Calculations on TiReS2Se2 [R3m] with PBE+D3(BJ) yield a density of electronic states g(E) within roughly 0.2 eV on either side of the Fermi level of 0.691 states/eV per atom. With PBEsol, we obtain for K2CuP [Cmcm] an enthalpy of formation of -0.3 eV per atom. With PBEsol, we obtain for RuCo3Si8 [Cmmm] (-2.25% biaxial strain in the (001) plane, other dimensions held) a density of electronic states g(E) within roughly 0.4 eV on either side of the Fermi level of 0.368 states/eV per atom and an average in-plane stress (tensile positive) of -10.79 GPa. With LDA, we obtain for Ge2SiN4 [Cc] (biaxial ε_∥ = -1.5%, (100) plane) (remark: doubtful) a directionally averaged hole effective mass (harmonic mean) of 1.216 m₀. Calculations on Y2Re4GaGeC2 [Amm2] with PET-OMat-S (machine-learned potential) yield an enthalpy of formation of -0.3 eV per atom. Calculations on Ga2TeSe [P6_3mc] with rev-vdW-DF2 yield an elastic stiffness c33 of 33.37 GPa, an elastic stiffness c44 of 8.34 GPa and a Poisson's ratio (Voigt–Reuss–Hill average) of 0.248. With PBE+U, we obtain for Pb4Mn2O7 [Cmce] a largest atomic spin magnetic moment of 3.860 μ_B. Calculations on TaNbRu2 [P4/mmm] (+2.25% biaxial strain in the (001) plane) with r²SCAN yield a density of electronic states g(E) within roughly 0.2 eV on either side of the Fermi level of 0.922 states/eV per atom.